Simulation summary

Formula, System, Theory, Mean N–Si distance (defect N to 4 Si neighbours) [Å], net integrated spin magnetization [μ_B]
4H-carborundum, "N on the C site, 4H, q = +1, point group C3v", r²SCAN, 1.910, 0